DFT results

formula, symmetry, case, functional, remark, result
AgZnGaTe3, Cm, "Zn vacancy, in the growth that favours it most", r2SCAN+rVV10 with HSE06 band edges, further charges may be stable, ΔEf(q = -1) with the Fermi energy at the VBM 0.85 eV; ΔEf(q = -2) with the Fermi energy at the VBM 1.15 eV
Al11O15N, "P1, no. 1", "(N_O + O_N) defect complex, charge: 0", r²SCAN, -, ΔE for site exchange of a nearby atom pair -0.17 eV
grossular garnet Ca3Al2Si3O12, -, N_{O}, r2SCAN with HSE06 band edges, -, FWHM at room temperature of the luminescence from electron capture by a centre of charge 0 0.80 eV
scheelite-type lanthanum orthoarsenate, -, H_{i}, DD-RSH-CAM, -, E(+/−) - E_VBM 5.64 eV; E_CBM - E(+/−) 2.39 eV
defect chalcopyrite zinc gallium sulfide, "I-4, no. 82", Ga_{Zn}, r2SCAN with HSE06 band edges, -, number of unpaired electrons (q = +1) 0.00; number of unpaired electrons (q = 0) 1; number of unpaired electrons (q = -1) 0.00
CdBeO2, I-42d, "(102) surface, ending in O over Cd2Be2O2, from the bulk band edges", r²SCAN, -, ionization potential (IP) 6.36 eV
PbTi2O6, "C2/m, no. 12", "O_{i}, in equilibrium with the phases into which the crystal would decompose", r2SCAN with HSE06 band edges, -, defect formation energy E^f for a mid-gap Fermi level 0.85 eV
LaIrSi, P213, dilute Ti solute, r²SCAN, it replaces Si; with a chemical potential of -1.7 eV for the replaced atom, solution enthalpy referenced to the pure solute element 0.49 eV
Ag6Mo10O33, "P-1, no. 2", "Va_{O}, site 2i at 0.11 0.67 0.02", r2SCAN with HSE06 band edges, further charges may be stable, E(2+/+) - E_VBM 2.11 eV; E_CBM - E(2+/+) 1.01 eV; E(+/0) - E_VBM 2.16 eV; E_CBM - E(+/0) 0.96 eV
Sr2BiScO6, P21/c, Mn on Sc's site, r2SCAN with HSE06 band edges, further charges may be stable, E(+/0) - E_VBM 2.36 eV; E_CBM - E(+/0) 1.34 eV; E(0/−) - E_VBM 2.64 eV; E_CBM - E(0/−) 1.07 eV; E(−/2−) - E_VBM 3.19 eV; E_CBM - E(−/2−) 0.52 eV
Ni2SiO4, Pnma, -, r2SCAN+U, -, net magnetization 0.00 Bohr magnetons per atom
MgZnS2, "Pmc21, no. 26", "Li_{Zn}, in the growth that favours it most", r2SCAN with HSE06 band edges, -, defect formation energy E^f for a mid-gap Fermi level 0.03 eV
BaCaCr2O8(0001) surface, "P-3m1, no. 164", half a plane of Ba termination above O, r²SCAN, -, surface energy γ 0.56 J/m²
layered perovskite BaLa2In2O7(001) surface, -, "Ba2O2 termination above O, from the bulk band edges", r²SCAN, -, ionization potential (IP) 3.82 eV
TaFeAs, Pnma, -, r²SCAN, -, nearest-neighbour bond length d(Fe–As) 2.34 Å; nearest-neighbour bond length d(Ta–As) 2.66 Å
La6SiP2Se3(001) surface, "C2/m, no. 12", half a plane of Si termination above La, r2SCAN+rVV10, -, out-of-plane displacement of outer silicon atoms (positive away from the slab centre) -0.16 Å
Ag2Ga2Te3Se, C2, "F on Te's site, site 2a at 0 0.71 0", HSE, -, E(+/−) - E_VBM 0.86 eV; E_CBM - E(+/−) 0.40 eV
Rb3Mn2Cl7(101) surface, "I4/mmm, no. 139", "half a plane of Cl termination above MnCl, Cl and Rb", r2SCAN+U+rVV10, -, occupied surface-state energy referenced to the valence band top 0.14 eV; empty surface state depth below EC 0.23 eV; isotropic part of the surface stress tensor (positive for tension) 0.1 N/m
CH10AlFN2O6P2, "Cmcm, no. 63", Va_{F}, r2SCAN+rVV10 with HSE06 band edges, further charges may be stable, "ZPL energy for hole capture by the 0 charge state 5.33 eV; lattice relaxation energy for hole capture by the 0 charge state 1.88 eV; mean energy of the phonons coupled to hole capture by a centre of charge 0 74 meV; HR factor S, lower limit (h⁺ capture, charge state 0) 25.5; classical NMP hole-capture barrier (initial charge state 0) 1.58 eV; emission peak energy for radiative hole capture in charge state 0 3.44 eV"
Cu2CdGeTe2S2, C2, "Te vacancy, in the growth that favours it most", r2SCAN with HSE06 band edges, further charges may be stable, defect formation energy E^f for a mid-gap Fermi level 1.47 eV
gallium mononitride (GaN), -, nearest-neighbor Li_{Ga}–Mg_{Ga} pair, HSE, -, complex binding energy (positive = bound) for Fermi energy at mid-gap -0.62 eV; complex binding energy (positive = bound) for Fermi energy at the conduction band edge -1.00 eV
MnCrO4, Cmcm, "(110) surface, ending in O over Cr and 2 O", r2SCAN+U, -, m_loc of the uppermost Cr sites 0.17 μ_B; m_loc of the uppermost Mn sites 3.94 μ_B
La2Zr2O7, Fd-3m, self-trapped hole, r²SCAN, -, polaron self-trapping energy 0.59 eV; trap level above the valence band edge 1.74 eV; lattice distortion energy 1.15 eV; migration barrier 0.05 eV
diindium pentatelluride(II), -, "(001) surface plane, Te termination above Te and In, from the bulk band edges", r2SCAN+rVV10, -, CBM depth below vacuum 4.09 eV